Calculated properties

At the r²SCAN level, BaSrNi$_{2}$Zn$_{2}$Ge$_{4}$ [C222] shows an average volume per atom of 19.4 Å3/atom.
At the GFN1-xTB (tight binding) level, Ag$_{8}$Al [I4/mmm] shows an average volume per atom of 18.6 Å3/atom.
According to HSE, Hf$_{3}$Sc$_{3}$Ru$_{4}$Ir$_{2}$ [P4/mmm] has an average volume per atom of 16.6 Å3/atom.
According to r²SCAN, Zn$_{2}$SSe [Pm] has an average volume per atom of 21.1 Å3/atom.
According to GGA-PBEsol, YPtAlGe [Cmcm] has an average volume per atom of 19.0 Å3/atom.
At the DFT-LDA level, Cs$_{2}$RbNbOF$_{5}$ [I4mm] shows an average volume per atom of 19.1 Å3/atom.
According to DFT-LDA, PuTl$_{3}$ [Pm$\bar{3}$m] has an average volume per atom of 24.7 Å3/atom.
According to r2SCAN+D3(BJ), SbN$_{9}$ [R$\bar{3}$] (at p = 0.5 GPa) has an average volume per atom of 13.7 Å3/atom.